DFT results

aqueous Ge-Si oxidation by CH3CO3H (SiGe cluster model: GeH(SiH₃)(OH)-SiH₃) (3 further explicit waters, etchant at 1 mol/L, multistep oxidation) was studied in PBE0-D3(BJ)/SMD//B3LYP-D4 (remark: this method missed its lab check), where its ΔG of the reactant complex vs. separated reactants (25 °C) equals 16.1 kJ mol⁻¹, its G_rel of the 1st TS (forming Si–O bond, 25 °C, zero at separated reactants) equals 72.5 kJ mol⁻¹, its Gibbs energy change on forming the intermediate (bond not yet broken) from the isolated reactants at 25 °C equals 55.2 kJ mol⁻¹, its Gibbs energy of the second transition state relative to the separated reactants (Ge-O forms, Ge-Si breaks, O-O breaks and 2 H transfers, 25 °C) equals 63.3 kJ/mol and its G(product complex) − G(separated reactants) at 25 °C equals -413.7 kJ mol⁻¹.
the aqueous cleavage of the Al-O bond of Al(OH)2(H2O)-OSi(OH)3 (a cluster model of a silicate of Al) by water (3 further explicit waters, in pure water, hydrolysis) was studied in ωB97M-V/C-PCM//B3LYP-D4 (remark: this method missed its lab check; includes the metal's uptake of water; the metal may hold too few waters; forms with a further bridge, which can be much lower, were left out), where its ΔG of the reactant complex vs. separated reactants (25 °C) equals -16.8 kJ mol⁻¹, its ΔGTS relative to the free reactants for Al–O bond scission at 25 °C equals 24.0 kJ mol⁻¹ and its G(product complex) − G(separated reactants) at 25 °C equals 9.8 kJ mol⁻¹.
Within ωB97M-V/C-PCM//B3LYP-D4, HF-assisted hydrolysis of the Si–O bond in the SiO₂ cluster model SiF₃-OSi(OH)₃ in aqueous solution (3 further explicit waters, etchant at 1 mol/L, associative path) (remark: this method missed its lab check) is found to have a ΔG of the reactant complex vs. separated reactants (25 °C) of 29.7 kJ mol⁻¹, a ΔG‡(TS1) vs. separated reactants (Si–O formation + H transfer, 25 °C) of 36.8 kJ mol⁻¹, a ΔG(INT1, adduct) at 25 °C relative to separated reactants of 24.0 kJ mol⁻¹, a ΔG(IM2) relative to isolated reactants (adduct, T = 25 °C) of 28.1 kJ mol⁻¹, a relative free energy ΔG of the adduct INT3 at 25 °C with the separated reactants as reference of 42.5 kJ mol⁻¹ and a Gibbs free energy of the fourth transition state (Si-O bond cleavage) relative to the separated reactants at 25 °C of 54.8 kJ mol⁻¹.
the aqueous cleavage of the Si-Si bond of Si(SiH3)(OH)2-SiH3 (a cluster model of silicon) by HF (3 further explicit waters, etchant at 1 mol/L, associative path) was studied in ωB97M-V/C-PCM//B3LYP-D4 (remark: this method missed its lab check), where its ΔG of the reactant complex vs. separated reactants (25 °C) equals 20.6 kJ mol⁻¹, its Gibbs free energy of the first transition state (Si-F bond formation and 2 H transfers) relative to the separated reactants at 25 °C equals 65.3 kJ mol⁻¹, its ΔG(INT) vs. separated reactants (adduct, 25 °C) equals 43.3 kJ mol⁻¹, its ΔG‡ of TS2 for Si–Si scission with 2 H transfers at 25 °C, measured from the separated reactants equals 81.0 kJ mol⁻¹ and its G(product complex) − G(separated reactants) at 25 °C equals -116.4 kJ mol⁻¹.
the aqueous cleavage of the In-O bond of In(OH)2(H2O)-OZn(OH)(H2O)2 (a cluster model of an oxide of In, Ga, Zn or Sn, such as IGZO or ITO) by HF with H3O⁺ (3 further explicit waters, etchant at 1 mol/L, its parts already together, a path on which the metal first binds the new group) was studied in ωB97M-V/C-PCM//B3LYP-D4 (remark: this method missed its lab check; includes the metal's uptake of water; the metal may hold too few waters; forms with a further bridge, which can be much lower, were left out), where its ΔG of the reactant complex vs. separated reactants (25 °C) equals -123.2 kJ mol⁻¹, its G_rel of the 1st TS (forming In–F bond, 25 °C, zero at separated reactants) equals -83.1 kJ mol⁻¹, its ΔG for forming the first intermediate, with the bond unbroken and a new non-water ligand on the metal, from the separate reactants at 25 °C equals -129.3 kJ mol⁻¹, its Gibbs free energy of TS2 (2 H transfers) relative to the separated reactants at 25 °C equals -80.3 kJ mol⁻¹, its Gibbs free energy change at 25 °C from the separated reactants to the second intermediate, with the bond intact and a new non-water ligand on the metal center equals -75.9 kJ mol⁻¹ and its G(product complex) − G(separated reactants) at 25 °C equals -101.7 kJ mol⁻¹.
HCl-mediated Si–O bond scission in the SiO₂ model cluster Si(OH)₃-OSiH₃ in water (3 further explicit waters, etchant at 1 mol/L, its parts already together, associative path) was studied in LC-ωPBE-D3(BJ)/SMD//B3LYP-D4 (remark: this method missed its lab check), where its ΔG of the reactant complex vs. separated reactants (25 °C) equals 16.4 kJ mol⁻¹, its Gibbs free energy of the first transition state (Si-Cl bond formation and 2 H transfers) relative to the separated reactants at 25 °C equals 82.2 kJ mol⁻¹, its G_rel(TS2) at 25 °C (Si–O bond rupture, isolated reactants = 0) equals 89.1 kJ mol⁻¹ and its G(product complex) − G(separated reactants) at 25 °C equals 52.7 kJ mol⁻¹.
Within ωB97M-V/SMD//B3LYP-D4, the aqueous Si(OH)₃-OB(OH)₂ + H2O reaction (Si-O cleavage, borosilicate glass cluster model) (3 further explicit waters, in pure water, associative path) (remark: this method missed its lab check) is found to have a ΔG of the reactant complex vs. separated reactants (25 °C) of 11.5 kJ mol⁻¹, a ΔG(INT1, adduct) at 25 °C relative to separated reactants of 47.4 kJ mol⁻¹, a Gibbs free energy of TS2 (2 H transfers) relative to the separated reactants at 25 °C of 77.9 kJ mol⁻¹, a ΔG(IM2) relative to isolated reactants (adduct, T = 25 °C) of 77.3 kJ mol⁻¹ and a G(product complex) − G(separated reactants) at 25 °C of 12.2 kJ mol⁻¹.
Within PBE0-D3(BJ)/SMD//B3LYP-D4, the aqueous cleavage of the Si-O bond of SiF3-OSO2OH (a cluster model of SiO2 in sulfuric acid) by H3PO4 (3 further explicit waters, etchant at 1 mol/L, associative path) (remark: this method missed its lab check) is found to have a ΔG of the reactant complex vs. separated reactants (25 °C) of -47.9 kJ mol⁻¹, a G_rel of the 1st TS (forming Si–O bond, 25 °C, zero at separated reactants) of -34.7 kJ mol⁻¹, a ΔG(INT1, adduct) at 25 °C relative to separated reactants of -61.5 kJ mol⁻¹, a Gibbs free energy of TS2 (Si–O bond formation) relative to the separated reactants at 25 °C of -42.2 kJ mol⁻¹, a ΔG(IM2) relative to isolated reactants (adduct, T = 25 °C) of -65.4 kJ mol⁻¹ and a ΔG(TS3, Si–O cleavage + H transfer) vs. separated reactants at 25 °C of -28.8 kJ mol⁻¹.
Within PBE0-D3(BJ)/SMD//B3LYP-D4, the reaction in which H₃PO₄ cleaves the Zr–N bond of Zr(OH)₃-NHZr(OH)₃, a model fragment of an oxidised zirconium nitride surface, in an aqueous medium (3 further explicit waters, etchant at 1 mol/L, a path on which the metal first binds the new group) (remark: this method missed its lab check; includes the metal's uptake of water; the metal may hold too few waters; forms with a further bridge, which can be much lower, were left out) is found to have a ΔG of the reactant complex vs. separated reactants (25 °C) of -140.7 kJ mol⁻¹, a G_rel of the 1st TS (forming Zr–O bond, 25 °C, zero at separated reactants) of -137.1 kJ mol⁻¹, a Gibbs free energy change from the separated reactants to the bond-intact intermediate bearing a new non-water ligand on the metal center at 25 °C of -176.1 kJ mol⁻¹ and a G(product complex) − G(separated reactants) at 25 °C of -211.1 kJ mol⁻¹.
Within LC-ωPBE-D3(BJ)/SMD//B3LYP-D4, the cleavage of the Zn–O bond in the Zn(OH)(H₂O)₂–OZn(OH)(H₂O)₂ cluster (a model of In, Ga, Zn or Sn oxide, e.g. IGZO or ITO) by aqueous OH⁻ (3 further explicit waters, etchant at 1 mol/L, hydrolysis) (remark: this method missed its lab check; includes the metal's uptake of water; the metal may hold too few waters; forms with a further bridge, which can be much lower, were left out) is found to have a ΔG of the reactant complex vs. separated reactants (25 °C) of -27.8 kJ mol⁻¹, a Gibbs energy of the transition state relative to the separated reactants (Zn-O forms and Zn-O breaks, 25 °C) of 17.5 kJ/mol and a G(product complex) − G(separated reactants) at 25 °C of -17.5 kJ mol⁻¹.
Within LC-ωPBE-D3(BJ)/SMD//B3LYP-D4, the aqueous cleavage of the Si-H bond of Si(SiH3)3-H (a cluster model of silicon) by HF (3 further explicit waters, etchant at 1 mol/L, direct path with no adduct) (remark: this method missed its lab check) is found to have a ΔG of the reactant complex vs. separated reactants (25 °C) of 31.3 kJ mol⁻¹, a Gibbs free energy of activation for Si–F bond formation, Si–H bond cleavage and 4 H transfers at 25 °C relative to the separated reactants of 109.7 kJ mol⁻¹ and a G(product complex) − G(separated reactants) at 25 °C of -15.2 kJ mol⁻¹.
Within ωB97M-V/C-PCM//B3LYP-D4, the reaction Si(OH)₃-OGa(OH)₂(H₂O) + HF + H₃O⁺ (aqueous Si–O cleavage, Ga silicate cluster model) (3 further explicit waters, etchant at 1 mol/L, its parts already together, associative path) (remark: this method missed its lab check; includes the metal's uptake of water; the metal may hold too few waters; forms with a further bridge, which can be much lower, were left out) is found to have a ΔG of the reactant complex vs. separated reactants (25 °C) of -17.8 kJ mol⁻¹, a ΔG‡(TS1) vs. separated reactants (Si–F formation + H transfer, 25 °C) of 41.7 kJ mol⁻¹, a ΔG(INT1, adduct) at 25 °C relative to separated reactants of 30.3 kJ mol⁻¹, a Gibbs free energy of TS2 (2 H transfers) relative to the separated reactants at 25 °C of 27.7 kJ mol⁻¹, a ΔG(IM2) relative to isolated reactants (adduct, T = 25 °C) of 2.0 kJ mol⁻¹ and a Gibbs free energy change at 25 °C from the separated reactants to the third transition state (2 H transfers) of 18.0 kJ mol⁻¹.
Within ωB97M-V/C-PCM//B3LYP-D4, the aqueous cleavage of the Si-N bond of Si(NH2)2F-N(SiH3)2 (a cluster model of silicon nitride) by acid hydrolysis with H3O⁺ (3 further explicit waters, etchant at 1 mol/L, associative path) (remark: this method missed its lab check) is found to have a ΔG of the reactant complex vs. separated reactants (25 °C) of 7.9 kJ mol⁻¹, a G_rel of the 1st TS (forming Si–O bond, 25 °C, zero at separated reactants) of 16.9 kJ mol⁻¹, a ΔG(INT1, adduct) at 25 °C relative to separated reactants of -4.8 kJ mol⁻¹, a free energy of the hydrogen-transfer transition state TS2 with respect to the isolated reactants at 25 °C of 8.3 kJ mol⁻¹, a ΔG(IM2) relative to isolated reactants (adduct, T = 25 °C) of 10.6 kJ mol⁻¹ and a relative free energy ΔG of the adduct INT3 at 25 °C with the separated reactants as reference of -61.3 kJ mol⁻¹.
Within DLPNO-CCSD(T)/CBS//B3LYP-D4 plus ωB97M-V/SMD solvation, the aqueous cleavage of the Si-H bond of Si(SiH3)3-H (a cluster model of silicon) by HO2⁻ (keeping its O-O bond) (3 further explicit waters, etchant at 1 mol/L, associative path) (remark: this method missed its lab check) is found to have a ΔG of the reactant complex vs. separated reactants (25 °C) of 28.4 kJ mol⁻¹, a G_rel of the 1st TS (forming Si–O bond, 25 °C, zero at separated reactants) of 41.7 kJ mol⁻¹, a ΔG(INT) vs. separated reactants (adduct, 25 °C) of 30.0 kJ mol⁻¹, a ΔG_TS2 (Si-H breaking + H transfer, T = 25 °C, relative to the free reactants) of 89.2 kJ mol⁻¹ and a G(product complex) − G(separated reactants) at 25 °C of -24.2 kJ mol⁻¹.
the aqueous cleavage of the Si-O bond of Si(NHSiH3)2(OH)-OSiH3 (a cluster model of silicon oxynitride) by H3PO4 (3 further explicit waters, etchant at 1 mol/L, associative path) was studied in ωB97M-V/C-PCM//B3LYP-D4 (remark: this method missed its lab check), where its ΔG of the reactant complex vs. separated reactants (25 °C) equals 16.8 kJ mol⁻¹, its G_rel of the 1st TS (forming Si–O bond, 25 °C, zero at separated reactants) equals 46.8 kJ mol⁻¹, its ΔG(INT1, adduct) at 25 °C relative to separated reactants equals 10.5 kJ mol⁻¹, its free energy of the hydrogen-transfer transition state TS2 with respect to the isolated reactants at 25 °C equals 28.2 kJ mol⁻¹, its ΔG(IM2) relative to isolated reactants (adduct, T = 25 °C) equals 5.3 kJ mol⁻¹ and its free-energy change at 25 °C on going from the isolated reactants to the third transition state (formation of the Si-O bond) equals 45.2 kJ mol⁻¹.
the Ge–Si bond-breaking reaction of water with GeH₂(SiH₃)-SiH₃ (a cluster mimicking SiGe) promoted by F⁻(aq) (3 further explicit waters, etchant at 1 mol/L, direct path with no adduct) was studied in LC-ωPBE-D3(BJ)/SMD//B3LYP-D4 (remark: this method missed its lab check), where its ΔG of the reactant complex vs. separated reactants (25 °C) equals 18.9 kJ mol⁻¹, its ΔG(INT) relative to isolated reactants (bond cleaved, new group on central atom, T = 25 °C) equals 181.7 kJ mol⁻¹ and its G(product complex) − G(separated reactants) at 25 °C equals 42.8 kJ mol⁻¹.
the oxidative attack of Br₂ on the Ga–P bond of the Ga(OH)₂(H₂O)–PH₂ cluster model of GaP in water (3 further explicit waters, etchant at 1 mol/L, multistep oxidation) was studied in r2SCAN-D4/SMD//B3LYP-D4 (remark: this method missed its lab check; includes the metal's uptake of water; the metal may hold too few waters), where its ΔG of the reactant complex vs. separated reactants (25 °C) equals -0.1 kJ mol⁻¹, its Gibbs energy of the first intermediate relative to the separated reactants (with the bond whole and no new group other than water on the metal after the oxidant has split, 25 °C) equals -143.6 kJ/mol, its Gibbs energy of the second intermediate relative to the separated reactants (with the bond whole and no new group other than water on the metal after the oxidant has split, 25 °C) equals -171.1 kJ/mol, its Gibbs energy of the third intermediate relative to the separated reactants (with the bond whole and a new group other than water on the metal after the oxidant has split, 25 °C) equals -177.0 kJ/mol, its Gibbs free energy of the fourth transition state (Ga-P bond cleavage) relative to the separated reactants at 25 °C equals -164.2 kJ mol⁻¹ and its G(product complex) − G(separated reactants) at 25 °C equals -281.3 kJ mol⁻¹.
Within DLPNO-CCSD(T)/CBS//B3LYP-D4 plus ωB97M-V/SMD solvation, germanium–hydrogen bond scission in GeH₃-H on reaction with OH⁻ under aqueous conditions (3 further explicit waters, etchant at 1 mol/L, associative path) (remark: this method missed its lab check) is found to have a ΔG of the reactant complex vs. separated reactants (25 °C) of 29.9 kJ mol⁻¹, a ΔG(INT1, adduct) at 25 °C relative to separated reactants of 113.3 kJ mol⁻¹, a free energy of intermediate 2, with the bond cleaved and a new group on the centre, relative to the isolated reactants at 25 °C of 117.2 kJ mol⁻¹, a ΔG(TS3, H transfer) vs. separated reactants at 25 °C of 118.6 kJ mol⁻¹ and a G(product complex) − G(separated reactants) at 25 °C of 14.7 kJ mol⁻¹.
the aqueous cleavage of the Ga-N bond of [Ga(OH)3-NH2]⁻ (a cluster model of GaN in an alkali) by HF with H3O⁺ (3 further explicit waters, etchant at 1 mol/L, its parts already together, a path on which the metal first binds the new group) was studied in ωB97M-V/C-PCM//B3LYP-D4 (remark: this method missed its lab check; includes the metal's uptake of water; the metal may hold too few waters), where its ΔG of the reactant complex vs. separated reactants (25 °C) equals -140.9 kJ mol⁻¹, its G_rel of the 1st TS (forming Ga–F bond, 25 °C, zero at separated reactants) equals -124.4 kJ mol⁻¹, its Gibbs free energy change from the separated reactants to the bond-intact intermediate bearing a new non-water ligand on the metal center at 25 °C equals -163.7 kJ mol⁻¹, its G_rel(TS2) at 25 °C (Ga–N bond rupture, isolated reactants = 0) equals -131.8 kJ mol⁻¹ and its G(product complex) − G(separated reactants) at 25 °C equals -172.2 kJ mol⁻¹.
the oxidation of the Si-H bond in the SiGe cluster model Si(GeH₃)₂(OH)-H by aqueous peracetic acid (3 further explicit waters, etchant at 1 mol/L, multistep oxidation) was studied in ωB97M-V/SMD//B3LYP-D4 (remark: this method missed its lab check), where its ΔG of the reactant complex vs. separated reactants (25 °C) equals 20.6 kJ mol⁻¹, its Gibbs free energy of the first transition state (Si-O bond formation and 2 H transfers) relative to the separated reactants at 25 °C equals 68.3 kJ mol⁻¹, its ΔG(INT1, adduct) at 25 °C relative to separated reactants equals 65.4 kJ mol⁻¹, its Gibbs free energy of TS2 (2 H transfers) relative to the separated reactants at 25 °C equals 68.2 kJ mol⁻¹, its ΔG(IM2) relative to isolated reactants (adduct, T = 25 °C) equals 31.5 kJ mol⁻¹ and its Gibbs energy of the third transition state relative to the separated reactants (H-O forms, Si-H breaks, O-O breaks and 3 H transfers, 25 °C) equals 101.7 kJ/mol.
Within PBE0-D3(BJ)/SMD//B3LYP-D4, the aqueous cleavage of the Si-Si bond of Si(OH)3-SiH3 (a cluster model of silicon) by water (helped by F⁻) (3 further explicit waters, etchant at 1 mol/L, associative path) (remark: this method missed its lab check) is found to have a ΔG of the reactant complex vs. separated reactants (25 °C) of 2.0 kJ mol⁻¹, a G_rel of the 1st TS (forming Si–O bond, 25 °C, zero at separated reactants) of 62.0 kJ mol⁻¹, a ΔG(INT1, adduct) at 25 °C relative to separated reactants of 59.3 kJ mol⁻¹, a G_rel(TS2) for Si-Si scission and H transfer (T = 25 °C, isolated reactants = 0) of 71.7 kJ mol⁻¹, a free energy of intermediate 2, with the bond cleaved and a new group on the centre, relative to the isolated reactants at 25 °C of 35.4 kJ mol⁻¹ and a Gibbs free energy change at 25 °C from the separated reactants to the third transition state (3 H transfers) of 32.9 kJ mol⁻¹.
HF-mediated Si–O bond scission in the SiO₂ model cluster Si(OSiH₃)F₂-OSiH₃ in water (no further explicit waters, etchant at 1 mol/L, associative path) was studied in ωB97M-V/C-PCM//B3LYP-D4 (remark: this method missed its lab check), where its ΔG of the reactant complex vs. separated reactants (25 °C) equals 28.0 kJ mol⁻¹, its ΔG‡(TS1) vs. separated reactants (Si–F formation + H transfer, 25 °C) equals 111.6 kJ mol⁻¹, its ΔG(INT) vs. separated reactants (adduct, 25 °C) equals 28.6 kJ mol⁻¹, its G_rel(TS2) at 25 °C (Si–O bond rupture, isolated reactants = 0) equals 27.7 kJ mol⁻¹ and its G(product complex) − G(separated reactants) at 25 °C equals 12.3 kJ mol⁻¹.
the aqueous cleavage of the Si-N bond of Si(CH2SiH3)(OH)2-NHSiH3 (a cluster model of SiCN) by water (helped by H3PO4) (3 further explicit waters, etchant at 1 mol/L, associative path) was studied in PBE0-D3(BJ)/SMD//B3LYP-D4 (remark: this method missed its lab check), where its ΔG of the reactant complex vs. separated reactants (25 °C) equals 16.0 kJ mol⁻¹, its G_rel of the 1st TS (forming Si–O bond, 25 °C, zero at separated reactants) equals 43.8 kJ mol⁻¹, its ΔG(INT1, adduct) at 25 °C relative to separated reactants equals 27.4 kJ mol⁻¹, its ΔG(IM2) relative to isolated reactants (adduct, T = 25 °C) equals 21.6 kJ mol⁻¹, its ΔG‡ for Si-N bond cleavage via TS3 measured from the separated reactants at 25 °C equals 25.9 kJ mol⁻¹ and its G(product complex) − G(separated reactants) at 25 °C equals -36.2 kJ mol⁻¹.
Si–O bond scission in Si(OH)₃-OSi(OH)₃, a molecular model of SiO₂, via acidic hydrolysis with H₃O⁺ in water (3 further explicit waters, etchant at 1 mol/L, associative path) was studied in DLPNO-CCSD(T)/CBS//B3LYP-D4 plus ωB97M-V/SMD solvation (remark: this method missed its lab check; probably too high, as the hydronium must stay beside the bond), where its ΔG of the reactant complex vs. separated reactants (25 °C) equals 27.1 kJ mol⁻¹, its ΔG‡(TS1) vs. separated reactants (Si–O formation + H transfer, 25 °C) equals 93.8 kJ mol⁻¹, its ΔG(INT) vs. separated reactants (adduct, 25 °C) equals 86.6 kJ mol⁻¹, its ΔG‡ of the second TS (Si–O scission with H transfer, 25 °C) measured from the separated reactants equals 94.7 kJ mol⁻¹ and its G(product complex) − G(separated reactants) at 25 °C equals 52.7 kJ mol⁻¹.